Simulation summary

dimolybdenum carbide (Pbcn), H bound to the Mo vacancy, H with 3 Mo and 1 C neighbors | r2SCAN+rVV10 on rescaled r2SCAN geometries (remark: not checked against measurements) | binding energy E_b between the vacancy and the H interstitial (zero-point vibrations omitted, positive if binding is favourable) 0.38 eV | trapping energy of interstitial hydrogen at the vacancy (positive if trapping is favourable, including r2SCAN zero-point energy) 0.34 eV